Hf2Ta2V3C7 (R3m), N_C (site 5 of 7), x_N = 14.3% by r2SCAN+SOC -> D(E) averaged from about 0.4 eV below to about 0.4 eV above E_F 0.364 states/eV per atom
Sc2Ti2CBi2, (001) thin film, around 15 Å in thickness, indices relative to the ordered structure's axes, outermost Sc exchanged for Hf by PBEsol (remark: doubtful) -> work function Φ 3.53 eV